Q: What does r2SCAN + dilute-defect thermodynamics give for Pd₂Si (P6̄2m, #189) (0.2 at.% Pd-rich) (remark: this method missed its lab check on diffusion in compounds; may not be converged with the cell's size; the crystal distorts easily, so it may depend on the cell)?
A: The effective activation energy at 300 °C of diffusion by the Pd antisite-vacancy pair, formation plus migration (along c) is 0.72 eV.